First-principles data

compound & space group & theory & bulk modulus B$_0$ [GPa] \\
\hline
Cd$_3$BeTeS$_3$ & Amm2 & GGA-PBEsol & 60 \\